First-principles data

Within HSEsol, BaCdS2 [Pnma] is found to have a net spin moment of 0.00 μB per atom. BiI2STl [P2_1/m] was studied in rev-vdW-DF2, where its net spin moment equals 0.00 μB per atom.